DFT results

C18H10Cl2O2S2 in P-1, -1.2% uniaxial strain along [100] / LAK (remark: doubtful) / mean electron mass: 5.85 electron masses
PbMgZnSe3 in P3m1 / r2SCAN meta-GGA / mean electron mass: 0.63 electron masses
C10H10Br6IN2P in C2/m / r²SCAN+D4 / mean electron mass: 0.82 electron masses
ilmenite-type zinc tin trioxide in R-3 / mBJ / mean electron mass: 0.31 electron masses
Be3CdHg3S7 in R3m, +1% uniaxial strain along [0001] / r2SCAN meta-GGA / mean electron mass: 0.15 electron masses
Hg2Be5S7 in I-4m2 / HSE06 hybrid DFT / mean electron mass: 0.42 electron masses
C10H10F4N2Pt in C2/m / HISS / mean electron mass: 1.26 electron masses
Mg4SSe2Te in Pmm2, at 2 GPa / DFT (PBEsol) / mean electron mass: 0.21 electron masses
Rb2GeBr2I2 in I4/mmm, -1% biaxial strain in the (001) plane / HSE06 hybrid DFT / mean electron mass: 0.20 electron masses
Mg6S5Te in R3 / DFT (PBEsol) / mean electron mass: 0.24 electron masses
GaBN2 in P-6m2 / BEEF-vdW (remark: doubtful: it relaxed to a cell whose proportions differ from the given one's by over 8%) / mean electron mass: 1.05 electron masses
C6H6S6 in P2_1/c / HSE06+D3 / mean electron mass: 1.53 electron masses
Ga4CO4 in Cmc2_1 / r2SCAN meta-GGA / mean electron mass: 0.28 electron masses
CaTl2I4 in C2/m / DFT-LDA / mean electron mass: 0.44 electron masses
C7H7FO4 in P-1 / r²SCAN+D4 (remark: doubtful) / mean electron mass: 4.15 electron masses
pyrite-type GeN2 in Pa-3, -3% uniaxial strain along [111], other dimensions held / DFT-LDA / mean electron mass: 0.47 electron masses
B2CS in I-42d / DFT (PBEsol) / mean electron mass: 0.36 electron masses
Cs2InBiBr6 in Fm-3m / DFT (PBEsol) / mean electron mass: 0.08 electron masses
Mg2Cd2S3Se in C2 / DFT (PBEsol) / mean electron mass: 0.18 electron masses
CaPAsO6 in P312 / HSE12 / mean electron mass: 0.55 electron masses
hexagonal Gd2O3 in P-3m1 / r2SCAN meta-GGA (remark: doubtful) / mean electron mass: 0.73 electron masses
Cu4Cd2SiGeS8 in Amm2, on the lattice of Cu4Zn2SiGeS8 / DFT-LDA / mean electron mass: 0.18 electron masses
Zn4SSe3 in Amm2, -1.5% uniaxial strain along [010], other dimensions held / DFT (PBEsol) / mean electron mass: 0.11 electron masses
C20H13Br2P in P-1 / optB86b-vdW / mean electron mass: 2.41 electron masses
NaAgTlAlS4 in I-4 / r2SCAN meta-GGA / mean electron mass: 0.32 electron masses
Ba3MoO6 in C2/m, +6.75% shear strain between [100] and [010] / r2SCAN meta-GGA (remark: doubtful) / mean electron mass: 0.90 electron masses
Ba2SiO4 (dibarium silicate) in P2_1/m, -2.4% biaxial strain in the (100) plane / r²SCAN-L / mean electron mass: 0.48 electron masses
BaCa3Se4 in I4/mmm / EV93 / mean electron mass: 0.47 electron masses
Mg2CdS2Te in Cmc2_1 / GLLB-SC / mean electron mass: 0.26 electron masses
Y2Se3 in P-3m1, +0.75% shear strain between [1-100] and [0001] / HISS (remark: doubtful) / mean electron mass: 0.37 electron masses
Pb2CdSnS4 in R-3m / r²SCAN+SOC (remark: doubtful) / mean electron mass: 0.18 electron masses
SnPt2Se6 in C2/m / rev-vdW-DF2 (remark: doubtful: the gap is so narrow that the bands may be inverted) / mean electron mass: 0.38 electron masses